DFT results

With r²SCAN with half a core hole, we obtain for an O atom (neighbours Ga at 1.83 Å (which has 4 O), Ga at 1.87 Å (5 O), In at 2.22 Å (5 O); 3.32 Å from the defect) at an O vacancy (charge 0; the missing O was bonded to 2 In and 1 Zn; nearest metals In at 1.8 Å, In at 1.9 Å, Zn at 2.0 Å, Ga at 3.0 Å and Zn at 3.4 Å) in non-crystalline InGaZnO4 formed by cooling at 3 kelvin per picosecond (1 eV broadening, energy scale calibrated to ZnO's measured peak) (remark: not checked against measurements; a learned potential made the glass) a peak cross-section of the O K-edge absorption (1st of 3 peaks) of 0.80 Mb, a peak cross-section of the O K-edge absorption (2nd of 3 peaks) of 1.07 Mb and a peak cross-section of the O K-edge absorption (3rd of 3 peaks) of 0.58 Mb. With r²SCAN molecular dynamics, we obtain for the recoil ejection of SiH2 from the surface of H-terminated Si(100)-(2×1) (one H per dimer atom) after addition of 0.8 HCl per nm² (kick along the outward normal to the group SiH2 as a whole, which has 2 Si-Si bonds to the surface and whose Si lies 1.78 Å below the highest atom, 1.18 nm² cell at 0 K, one trajectory after a recoil of 6.438 eV) a greatest force pulling the SiH2 back of 3.58 eV/Å, a rise of the SiH2 at the greatest force of 0.97 Å, an angle of its flight from the normal (as the SiH2 comes clear) of 24 degrees, a kinetic energy of its lateral motion (as the SiH2 comes clear) of 0.02 eV, a kinetic energy of its rotation and vibration (as the SiH2 comes clear) of 0.25 eV and a kinetic energy of the slab (as the SiH2 comes clear) of 0.82 eV. Calculations on interstitial carbon (C_{i}) in m-hafnium oxide (charge -1, spin 1/2, about C1 symmetry, nucleus: Hf with 7 O at 2.05 to 2.24 Å, 4.79 Å from the atom with the most spin) with r²SCAN on HSE06 geometries (remark: this charge is never the stable one; the isotropic part lacks core polarization) yield an isotropic ¹⁷⁷Hf hyperfine coupling a of 10.5 MHz and an axial ¹⁷⁷Hf hyperfine coupling b (A∥ = a + 2b) of 0.88 MHz. With transition-state theory on optB88-vdW//r²SCAN+rVV10, we obtain for the reaction O-H* + HfCp(NMe2)3 → O-Hf(C5H5)(NMe2)2* + HNMe2 (HfCp(NMe2)3 = (cyclopentadienyl)tris(dimethylamido)hafnium) at a full inhibitor layer of 1,2,4-triazole (bound by triazole + OH* → C2H2N3* + H2O; 3.4 per nm²), less one molecule per cell, on a-SiO2 (4.1 OH/nm²) (1.45 nm² cell, gas at 10 Pa) (remark: not checked against measurements; from a constrained structure, not a true saddle; one patch of a glass that a learned potential made; the slab has a lower form; with estimated vibrations) a log10 of the net rate per site in s⁻¹, ignoring competing reactions (150 °C) of 2.2, a log10 of the net rate per site in s⁻¹, ignoring competing reactions (250 °C) of 0.8 and a log10 of the net rate per site in s⁻¹, ignoring competing reactions (350 °C) of -0.1. With r²SCAN+rVV10, we obtain for the ligand transfer F* + Ga(CH3)3 → CH3* + GaF(CH3)2, which hands CH3 to a top Al atom (originally bonded to 3 O and 3 F) on fluorinated α-Al2O3(0001) with 15.3 F/nm² (1.37 nm² cell) (remark: this method missed its lab check on barriers; other bonds change too) a reverse barrier (from the adsorbed products) of 0.38 eV and an overall barrier (largest rise from any state to a later one, desorption included) of 2.01 eV. Calculations on a 4-atom Ir cluster on bare NiAl(110) (lowest heaped or upright form) with r²SCAN+rVV10 yield a shortest Ir-Ir distance within the cluster of 2.45 Å, a shortest distance to a surface Al atom of 2.39 Å, a net Bader charge on the cluster of -3.02 e, a net Hirshfeld spin moment on the cluster of 1.1 μB and an adhesion energy against the free cluster frozen in this shape (positive if bound) of 11.79 eV. With r²SCAN+rVV10, we obtain for Cl-passivated Si0.5Ge0.5(100)-2×1 (1 Cl/dimer atom) at an added O coverage of 0.8 atoms nm⁻² (1.23 nm² cell) (remark: a rebuilt layer, which a real surface needn't reach; one random arrangement of the alloy) a mean Bader charge before the modification (surface Si bonded to 1 O of the added atoms) of 0.52 e, a mean Bader charge after the modification (surface Si bonded to 1 O of the added atoms) of 1.42 e, a mean length of the intact back bonds to Ge, Si before the modification (surface Si bonded to 1 O of the added atoms) of 2.404 Å and a mean length of the intact back bonds to Ge, Si after the modification (surface Si bonded to 1 O of the added atoms) of 2.391 Å. Calculations on surface-bound Ru(CH3NC(CH3)NCH2) on ruthenium (10-15) with rev-vdW-DF2 (remark: this method missed its lab check) yield a formation energy (against Ru(s), CH4(g), NH3(g) and H2(g)) of 2.86 eV. Calculations on a Hf atom (in C6H18HfN3; bonded to 3 N, and to 2 N of the surface) of the adsorbed product of the step N-H* + HfCp(NMe2)3 → N-Hf(NMe2)3* + CpH on β-Si3N4(0001) surface with 6.0 NH2 and 6.0 NH groups per nm² (coverage 0.67 per nm²) with PBEsol ΔSCF on r²SCAN+rVV10 geometries (remark: its lab check passed, but had no case like this; its calibration, in a metal, may not carry over; the product may have lower forms; less sure for a transition metal in a compound) yield a core-level Hf 4f7/2 binding energy (from the vacuum level of the adsorbate-free surface, calibrated to one measured line) of 18.85 eV. Calculations on HCl-mediated Ta–O bond scission in the Ta2O5 model cluster TaO(OH)2-OTaO(OH)2 in water (3 further explicit waters, etchant at 1 mol/L, its parts already together, a path on which the metal first binds the new group) with PBE0-D3(BJ)/SMD//B3LYP-D4 (remark: this method missed its lab check; rough, as its top isn't a saddle; the metal has fewer neighbors than in many solids, so may react far more easily than its film; the metal may hold too few waters; ωB97M-V's barriers on metals are below measured ones; forms with a further bridge, which can be much lower, were left out) yield a Gibbs energy barrier at 25 °C (largest rise from the reactants or any minimum reached first) of 39.2 kJ/mol and a log10 of the Eyring rate per bond in s⁻¹ (25 °C, 1 mol/L of preassociated etchant) of 5.9. With optB88-vdW//rev-vdW-DF2, we obtain for the conversion of adsorbed MoO(OH)Cl2 and adsorbed hydrogen into adsorbed MoOCl2 and adsorbed H2O on Mo(111) (remark: this method puts whole depositions too far uphill) a reaction energy (each species adsorbed separately) of 0.98 eV. With scalar-relativistic PBE0, we obtain for an isolated pair of neutral La and Lu atoms (lowest electronic state found, relative to the separate atoms) (remark: not checked against measurements) an interaction energy (0.9 Å apart) of 462.9 eV, an interaction energy (1 Å apart) of 293.2 eV, an interaction energy (1.1 Å apart) of 188.4 eV, an interaction energy (1.2 Å apart) of 123.4 eV, an interaction energy (1.3 Å apart) of 81.37 eV and an interaction energy (1.4 Å apart) of 53.60 eV. Calculations on InAs (space group F-43m) doped with Bi to 1.1×10²¹ cm⁻³ (6.25% substitution of As) (periodic array of neutral dopants, at the undoped r2SCAN+rVV10 lattice, no spin-orbit coupling) with LAK on r²SCAN geometries (remark: not checked against measurements) yield a dopant scattering potential for electrons (rms matrix element times cell volume, between states 1.03 Å⁻¹ apart and 1.19 eV from the band edge) of 21 eV Å³. Calculations on the gas-phase dissociative electron attachment e⁻ + Nb(NtBu)H → Nb(NtBu) + H⁻ with r²SCAN-D4//ωB97X-D3(BJ) (remark: not checked against measurements) yield a thermochemical threshold energy at 0 K of 2.09 eV. Calculations on the reaction SiF3* → SiF2* + F* on Ir(211) with r²SCAN+rVV10//rev-vdW-DF2 (remark: the same calculation in rev-vdW-DF2 missed its lab check) yield an activation barrier from the adsorbed reactant of 0.97 eV. Calculations on hydrogen interstitial (H_i) in amorphous In-Sn oxide with In:Sn = 9:1 (153-atom sample no. 5) with HSE06 (relaxed in HSE06) + transition-state theory with r²SCAN prefactors (remark: a learned potential made the glass; the activation energy is too high, to judge by measurements) yield an activation energy of the defect's diffusivity (charge +1, 100 to 400 °C) of 1.03 eV and a log10 of the diffusivity's Arrhenius prefactor in cm²/s (charge +1, 100 to 400 °C) of -2.6. With HSEsol, we obtain for copper substituting for indium (Cu_{In}) in bixbyite indium oxide (in its lowest form at each charge) (remark: not checked against measurements) a relaxation volume (charge -1, Fermi level at the valence band top) of -3.2 Å³ and a relaxation volume (charge -1, Fermi level at the conduction band bottom) of -8.7 Å³. Calculations on the 9 non-hydroxyl O atoms (those within 4 Å of the defect) at interstitial H (charge -1; as a hydroxyl; nearest metals Ga at 2.5 Å, Ga at 2.6 Å, Ga at 2.6 Å, Ga at 2.7 Å and Ga at 2.8 Å) in amorphous gallium zinc oxide with an atomic Ga:Zn ratio of 5:1 with r2SCAN meta-GGA (remark: not checked against measurements; a learned potential made the glass; metals trap two of the electrons, and in HSE06 such forms are almost never as stable as charge +1; without the cell's charged background, about 0.2 eV higher per unit of positive charge) yield a mean initial-state O 1s binding-energy shift (relative to the same atoms without the defect) of 0.15 eV. Calculations on the dissociative attachment of a free electron to PtOBr2 (gas phase, products PtOBr⁻ and Br) with r²SCAN-D4//ωB97X-D3(BJ) (remark: not checked against measurements; a ground state's spin is unsure) yield a thermochemical threshold energy at 0 K of -1.38 eV. Calculations on magnesium substituting for gallium (Mg_{Ga}) in zinc-blende gallium phosphide (charge -1, no free-carrier scattering, 1e20 defects/cm³) with r²SCAN + T-matrix and Boltzmann transport (remark: this method missed its lab check on dopants that give free carriers; the defect's scattering is probably a little low) yield a reduction of the lattice thermal conductivity at 300 K of 43 % and an added thermal resistivity at 300 K of 7.1 m K/kW. With ωB97M-V/SMD//B3LYP-D4 with 12 explicit outer waters, we obtain for [Ru(C2H4NO2)(H2O)4]²⁺ + C2H4NO2⁻ = [Ru(C2H4NO2)2(H2O)2]⁺ + 2 H2O (aqueous) (ligand, in any protonation state: glycinate) (remark: this method missed its lab check; the method's mean absolute error on like measurements is 1.8 log units) a log10 of the binding constant at 25 °C of 14.5 and a standard Gibbs energy of reaction at 25 °C of -83.0 kJ/mol. With RPBE, we obtain for the hop of a host Si atom into an adjacent Si vacancy in CaSi2 (calcium disilicide) [R-3m] (3.87 Å jump with fractional vector 0, 1, 0, from the 6c Si site whose nearest neighbor is Si at 2.38 Å to an equivalent one) (remark: not checked against measurements; may depend on the cell's size) an energy barrier of 2.20 eV. Calculations on Cu/Cu(111), single adatom at a B-type step with alternating Cu and Ti edge atoms with DFT (PBEsol) (remark: the same calculation in r2SCAN+rVV10 missed its lab check on metal adatoms; the added element's arrangement is assumed) yield an adsorption energy at the step's foot, from the free atom (negative if bound) of -3.851 eV. With r²SCAN with semicore states, we obtain for an O atom (bonded to 2 In and 2 Zn at 1.97 to 2.17 Å) in amorphous In-Ga-Zn-O (In:Ga:Zn = 2:1:1) (defect-free, quenched sample 7) (remark: such values missed their lab check; a learned potential made the glass) a quadrupole coupling C_Q of ¹⁷O of -1.97 MHz. With RPBE-D3//r²SCAN+rVV10, we obtain for the OH + bare wurtzite ZnO(10-10) system (coverage 0.75 per nm², intact) (remark: not checked against measurements; a self-trapped state could be lower; the gap nearly closes, so it's sensitive to the cell and method) an adsorption energy (negative if bound) of -1.96 eV. Calculations on the reaction In* + 3 F* + CH3OH(g) → In vacancy + InF2(OCH3)(g) + HF(g) at a top In atom (originally bonded to 6 F) on (01-12) facet of InF3 (1.17 nm² cell) with HSE06-D3(BJ)//r²SCAN+rVV10 (remark: r2SCAN+rVV10 missed its lab check on which materials etch) yield an overall reaction energy per atom removed of 5.14 eV. Calculations on a surface O atom (bonded to 4 Mg, and to Ti of the adsorbate; 0.5 Å above the adsorbate-free surface's top heavy atom) beside intact adsorbed TiCl4 on clean MgO(100) surface (coverage 0.71 per nm²) with r²SCAN on r²SCAN+rVV10 geometries (remark: a bond of the surface opens) yield a Bader charge of O (ground state) of -1.32 e and a Bader charge of O (with the core hole, counting its charge) of -0.83 e. Calculations on a free pair of neutral iron and krypton atoms (lowest electronic state found, relative to the separate atoms) with scalar-relativistic PBE0 (remark: not checked against measurements) yield an interaction energy (0.6 Å apart) of 858.6 eV, an interaction energy (0.7 Å apart) of 505.3 eV, an interaction energy (0.8 Å apart) of 301.2 eV, an interaction energy (0.9 Å apart) of 180.7 eV, an interaction energy (1 Å apart) of 113.5 eV and an interaction energy (1.1 Å apart) of 72.52 eV. Calculations on an In atom (bonded to 6 O; to 5 O without the defect; 3.20 Å from the defect) at interstitial H (charge -1; as H on metal; nearest metals Zn at 1.6 Å, In at 1.9 Å, Zn at 2.4 Å, Zn at 2.7 Å and In at 2.8 Å) in amorphous indium zinc oxide with an atomic In:Zn ratio of 1:1 with r2SCAN meta-GGA (remark: such values missed their lab check, which had only other elements; a learned potential made the glass; usually not the lowest form at this charge) yield a quadrupole coupling C_Q of ¹¹⁵In of -185 MHz and a field-gradient asymmetry η of 0.45. With r²SCAN+rVV10, we obtain for a shorted capacitor of tetragonal (P4mm) PbZr0.5Ti0.5O3 (001) between MoO2-ended SrMoO3(001) electrodes (17 cation planes thick, ending in PbO, ordered alloy, cubic perovskite SrMoO3 strained to fit the film, abrupt single-domain model) (remark: this method missed its lab check; sensitive to spin; carriers spilled into the film in r2SCAN+rVV10, so barriers and fields reflect a pinned band edge, not the interface; includes any change in the interface's bonding) a change in the electron barrier on polarization switching (pointing away from the electrode minus toward it) of 1.24 eV, a change in the electron barrier on polarization switching (pointing away from the electrode minus toward it, scaled to a thick film) of 1.41 eV and an effective screening length of 0.074 Å.